hexagonal MoN2V (P63/mmc), nickel atom occupying a vanadium lattice site, 1 in every 8 substituted
functional: r2SCAN+rVV10
substitution energy: 4.83 eV

FeCoB2 (I-4m2)
functional: GGA-PBEsol
volume: 7.7 Å³ per atom

monoclinic AuCa6Mg(1 0 0) surface (C2/m), d_slab = 17.7 Å
functional: GGA-PBE
surface energy: 0.44 J/m²

hexagonal BN (P-6m2), 2D form, N = 2 layers
functional: HSE03
remark: doubtful
ionization energy: 6.52 eV

monoclinic GeNi2Si(0 0 1) surface (P21), d_slab = 13.8 Å
functional: GGA-PBEsol
density of states within about 0.2 eV of the Fermi level: 0.436 states/eV per atom

trigonal SeTeZr (P3m1)
functional: revTPSS
density of states within about 0.4 eV of the Fermi level: 0.258 states/eV per atom

rhombohedral CoFeSi4 (R-3m)
functional: SevenNet-l3i5 (machine-learned potential)
remark: without LO-TO splitting
highest zone-center phonon: 357 cm⁻¹

cubic Ga3Lu(1 1 1) surface (Pm-3m), d_slab = 9.6 Å
functional: GGA-PBEsol
remark: doubtful
density of states within about 0.2 eV of the Fermi level: 0.412 states/eV per atom

hexagonal BaMn4O12Sr3 (P-6m2)
functional: GGA-PBE
remark: not the ground state
formation energy: -2.28 eV per atom

ReRu3 (P63/mmc), (0001) surface, 4.3 Å film
functional: r2SCAN meta-GGA
density of states within about 0.2 eV of the Fermi level: 1.173 states/eV per atom

B2Mo, slab model of the (11-20) surface, ~11 Å thick, outermost Mo replaced by Cr
functional: GGA-PBEsol
density of states within about 0.2 eV of the Fermi level: 0.460 states/eV per atom
spin polarisation near the Fermi level: 3.00 %
largest spin moment on one atom: 1.783 μB

tetragonal Cd2SeTe (P-4m2)
functional: revPBE+D3(BJ)
elastic Debye temperature: 156.0 K

Ti2Ni2Cu2Al9 (P3m1), Co substituting for Ni (next to 8 Al and 3 Ti), 16.7% Co
functional: GGA-PBEsol
lattice constant a: 4.097 Å
lattice constant c: 15.76 Å
mean distance from the doped site to its 11 nearest neighbours: 2.592 Å
change in volume per atom: -0.083 %

monoclinic Mo3TaW4 (Pm)
functional: GGA-PBE
density of states within about 0.4 eV of the Fermi level: 0.543 states/eV per atom
energy of mixing from WMo and WTa in the Ama2 structure: -23.80 meV/atom

tetragonal Cd2S2SeZn(1 0 0) surface (I-4m2), d_slab = 8.1 Å
functional: DFT-LDA
computed band gap: 1.43 eV

orthorhombic Ge2Si4Ta3 (C222)
functional: WC
remark: doubtful: it includes the strain energy of another functional's geometry
formation energy: -0.45 eV per atom